DFT results

Hf2VFe3 [R-3m]
functional: r²SCAN
N(EF): 0.68 per eV per atom

La2Fe3B5 [C2]
functional: r²SCAN
N(EF): 0.39 per eV per atom